r2SCAN+rVV10 predicts that an uncharged 180° domain wall in an NbOI2-type monolayer of NbOClBr (Cl and Br on alternate bridges, with the metals paired across Cl) (started within a pair of chains, two walls per 4 cells) (remark: not checked against measurements; the wall may be at a saddle, and functionals differ widely) has a domain wall formation energy (< 0 when stripe domains are lower in energy) of 1.20 meV/Å, a wall width from the steepest gradient between rows of 3.1 Å and a maximum polar displacement between domain walls normalized to the single-domain value of 0.99.